First-principles data

orthorhombic Ca₂CoRh₂Ir₂B₄ (Fmmm) / r²SCAN / ħω_p: 3.27 eV / v_F,rms: 3.58 ×10⁵ m/s / resistivity–mean free path product (ρλ): 18.6 ×10⁻¹⁶ Ω m² / min. plasma freq.: 2.36 eV / highest plasma frequency ω_p in any direction: 4.00 eV / product of bulk resistivity and mean free path (ρ_0λ) along the optimal axis: 13.7 ×10⁻¹⁶ Ω m²
hexagonal Ta₂AlB₆ (P6/mmm) / r²SCAN / ħω_p: 6.17 eV / v_F,rms: 7.63 ×10⁵ m/s / resistivity–mean free path product (ρλ): 10.3 ×10⁻¹⁶ Ω m² / min. plasma freq.: 5.95 eV / highest plasma frequency ω_p in any direction: 6.28 eV / product of bulk resistivity and mean free path (ρ_0λ) along the optimal axis: 10.1 ×10⁻¹⁶ Ω m²
monoclinic Mg₃AuGa (C2/m) / r²SCAN / ħω_p: 6.00 eV / v_F,rms: 9.18 ×10⁵ m/s / resistivity–mean free path product (ρλ): 13.6 ×10⁻¹⁶ Ω m² / min. plasma freq.: 4.46 eV / highest plasma frequency ω_p in any direction: 7.07 eV / product of bulk resistivity and mean free path (ρ_0λ) along the optimal axis: 10.7 ×10⁻¹⁶ Ω m²
cubic Co₃InB (Pm3̄m) / r²SCAN / ħω_p: 2.46 eV / v_F,rms: 2.66 ×10⁵ m/s / resistivity–mean free path product (ρλ): 22.3 ×10⁻¹⁶ Ω m²
orthorhombic BaAu₃In₂ (Cmcm) / r²SCAN / ħω_p: 3.96 eV / v_F,rms: 5.56 ×10⁵ m/s / resistivity–mean free path product (ρλ): 19.8 ×10⁻¹⁶ Ω m² / min. plasma freq.: 3.26 eV / highest plasma frequency ω_p in any direction: 4.42 eV / product of bulk resistivity and mean free path (ρ_0λ) along the optimal axis: 16.6 ×10⁻¹⁶ Ω m²
orthorhombic Sc₂Nb₃Si₃ (Amm2) / r²SCAN / ħω_p: 2.02 eV / v_F,rms: 2.77 ×10⁵ m/s / resistivity–mean free path product (ρλ): 38.0 ×10⁻¹⁶ Ω m² / min. plasma freq.: 1.44 eV / highest plasma frequency ω_p in any direction: 2.67 eV / product of bulk resistivity and mean free path (ρ_0λ) along the optimal axis: 26.2 ×10⁻¹⁶ Ω m²
CaZr4Pd5 (P4/mmm) / r²SCAN / ħω_p: 4.04 eV / v_F,rms: 3.96 ×10⁵ m/s / resistivity–mean free path product (ρλ): 13.0 ×10⁻¹⁶ Ω m² / min. plasma freq.: 1.97 eV / highest plasma frequency ω_p in any direction: 4.75 eV / product of bulk resistivity and mean free path (ρ_0λ) along the optimal axis: 9.46 ×10⁻¹⁶ Ω m²
hexagonal LaRh₆GeAs₃ (P6̄m2) / r²SCAN / ħω_p: 3.13 eV / v_F,rms: 3.50 ×10⁵ m/s / resistivity–mean free path product (ρλ): 18.5 ×10⁻¹⁶ Ω m² / min. plasma freq.: 3.13 eV / highest plasma frequency ω_p in any direction: 3.14 eV / product of bulk resistivity and mean free path (ρ_0λ) along the optimal axis: 18.4 ×10⁻¹⁶ Ω m²
monoclinic MgAgAl₄ (C2/m) / r²SCAN / ħω_p: 8.58 eV / v_F,rms: 12.2 ×10⁵ m/s / resistivity–mean free path product (ρλ): 8.50 ×10⁻¹⁶ Ω m² / min. plasma freq.: 7.93 eV / highest plasma frequency ω_p in any direction: 9.21 eV / product of bulk resistivity and mean free path (ρ_0λ) along the optimal axis: 7.45 ×10⁻¹⁶ Ω m²
monoclinic CaPd₂Si₃ (C2/m) / r²SCAN / ħω_p: 3.86 eV / v_F,rms: 5.64 ×10⁵ m/s / resistivity–mean free path product (ρλ): 20.1 ×10⁻¹⁶ Ω m² / min. plasma freq.: 2.26 eV / highest plasma frequency ω_p in any direction: 5.37 eV / product of bulk resistivity and mean free path (ρ_0λ) along the optimal axis: 11.1 ×10⁻¹⁶ Ω m²
triclinic NbV₆W₂ (P1̄) / r²SCAN / ħω_p: 3.78 eV / v_F,rms: 2.74 ×10⁵ m/s / resistivity–mean free path product (ρλ): 10.8 ×10⁻¹⁶ Ω m² / min. plasma freq.: 3.06 eV / highest plasma frequency ω_p in any direction: 4.22 eV / product of bulk resistivity and mean free path (ρ_0λ) along the optimal axis: 8.40 ×10⁻¹⁶ Ω m²
tetragonal BaAuBi (I4₁md) / r²SCAN+rVV10 / ħω_p: 1.20 eV / v_F,rms: 3.94 ×10⁵ m/s / resistivity–mean free path product (ρλ): 160 ×10⁻¹⁶ Ω m² / min. plasma freq.: 1.08 eV / highest plasma frequency ω_p in any direction: 1.41 eV / product of bulk resistivity and mean free path (ρ_0λ) along the optimal axis: 143 ×10⁻¹⁶ Ω m²
monoclinic Sc₆CSe₂ (P2₁/c) / r²SCAN / ħω_p: 1.49 eV / v_F,rms: 1.39 ×10⁵ m/s / resistivity–mean free path product (ρλ): 33.9 ×10⁻¹⁶ Ω m² / min. plasma freq.: 1.35 eV / highest plasma frequency ω_p in any direction: 1.60 eV / product of bulk resistivity and mean free path (ρ_0λ) along the optimal axis: 29.0 ×10⁻¹⁶ Ω m²
orthorhombic Fe₂RhPd₅ (Pbam) / r²SCAN / ħω_p: 5.13 eV / v_F,rms: 5.15 ×10⁵ m/s / resistivity–mean free path product (ρλ): 12.2 ×10⁻¹⁶ Ω m² / min. plasma freq.: 5.07 eV / highest plasma frequency ω_p in any direction: 5.23 eV / product of bulk resistivity and mean free path (ρ_0λ) along the optimal axis: 11.6 ×10⁻¹⁶ Ω m²
monoclinic Y₃Mg₇Ir₄ (C2/m) / r²SCAN / ħω_p: 3.26 eV / v_F,rms: 4.36 ×10⁵ m/s / resistivity–mean free path product (ρλ): 22.0 ×10⁻¹⁶ Ω m² / min. plasma freq.: 2.79 eV / highest plasma frequency ω_p in any direction: 3.52 eV / product of bulk resistivity and mean free path (ρ_0λ) along the optimal axis: 18.2 ×10⁻¹⁶ Ω m²
Y2Mg2Cu3 (C2/m) / r²SCAN / ħω_p: 3.01 eV / v_F,rms: 3.83 ×10⁵ m/s / resistivity–mean free path product (ρλ): 22.5 ×10⁻¹⁶ Ω m² / min. plasma freq.: 2.44 eV / highest plasma frequency ω_p in any direction: 3.66 eV / product of bulk resistivity and mean free path (ρ_0λ) along the optimal axis: 16.2 ×10⁻¹⁶ Ω m²
cubic Y₄IrAl₁₂ (Im3̄m) / r²SCAN / ħω_p: 3.54 eV / v_F,rms: 6.19 ×10⁵ m/s / resistivity–mean free path product (ρλ): 25.3 ×10⁻¹⁶ Ω m²
rhombohedral Ba₁₂Au₆N (R3̄) / r²SCAN / ħω_p: 1.36 eV / v_F,rms: 2.10 ×10⁵ m/s / resistivity–mean free path product (ρλ): 59.5 ×10⁻¹⁶ Ω m² / min. plasma freq.: 1.26 eV / highest plasma frequency ω_p in any direction: 1.55 eV / product of bulk resistivity and mean free path (ρ_0λ) along the optimal axis: 48.2 ×10⁻¹⁶ Ω m²
monoclinic Y₂Ni (C2/m) / r²SCAN / ħω_p: 2.61 eV / v_F,rms: 2.74 ×10⁵ m/s / resistivity–mean free path product (ρλ): 21.6 ×10⁻¹⁶ Ω m² / min. plasma freq.: 1.88 eV / highest plasma frequency ω_p in any direction: 3.10 eV / product of bulk resistivity and mean free path (ρ_0λ) along the optimal axis: 16.0 ×10⁻¹⁶ Ω m²
orthorhombic Cr₂RhIr (Pmm2) / r²SCAN / ħω_p: 3.97 eV / v_F,rms: 3.39 ×10⁵ m/s / resistivity–mean free path product (ρλ): 11.6 ×10⁻¹⁶ Ω m² / min. plasma freq.: 2.93 eV / highest plasma frequency ω_p in any direction: 4.45 eV / product of bulk resistivity and mean free path (ρ_0λ) along the optimal axis: 9.63 ×10⁻¹⁶ Ω m²
rhombohedral LaPdAuZn (R3m) / r²SCAN / ħω_p: 4.89 eV / v_F,rms: 6.35 ×10⁵ m/s / resistivity–mean free path product (ρλ): 14.1 ×10⁻¹⁶ Ω m² / min. plasma freq.: 3.64 eV / highest plasma frequency ω_p in any direction: 5.41 eV / product of bulk resistivity and mean free path (ρ_0λ) along the optimal axis: 12.0 ×10⁻¹⁶ Ω m²
tetragonal MgPd₅Ga (P4/mmm) / r²SCAN / ħω_p: 4.97 eV / v_F,rms: 6.18 ×10⁵ m/s / resistivity–mean free path product (ρλ): 13.7 ×10⁻¹⁶ Ω m² / min. plasma freq.: 4.78 eV / highest plasma frequency ω_p in any direction: 5.06 eV / product of bulk resistivity and mean free path (ρ_0λ) along the optimal axis: 13.5 ×10⁻¹⁶ Ω m²
cubic HfNiRhGa (F4̄3m) / r²SCAN / ħω_p: 2.47 eV / v_F,rms: 2.98 ×10⁵ m/s / resistivity–mean free path product (ρλ): 26.3 ×10⁻¹⁶ Ω m²
tetragonal FeNi₂Al₃ (P4/mmm) / r²SCAN / ħω_p: 4.57 eV / v_F,rms: 5.07 ×10⁵ m/s / resistivity–mean free path product (ρλ): 12.2 ×10⁻¹⁶ Ω m² / min. plasma freq.: 3.13 eV / highest plasma frequency ω_p in any direction: 5.14 eV / product of bulk resistivity and mean free path (ρ_0λ) along the optimal axis: 9.64 ×10⁻¹⁶ Ω m²